Computed values

Calculations on a neutral aluminum-site vacancy (site 1 of 2) in Al3Sc2N5 (space group Imm2) (50-atom cell) with DD-PBE0 yield a calculated highest occupied to lowest unoccupied eigenvalue gap of 1.704 eV, a net μ_spin per cell of 3 Bohr magnetons and a highest spin magnetic moment among all atomic sites of 0.588 Bohr magnetons.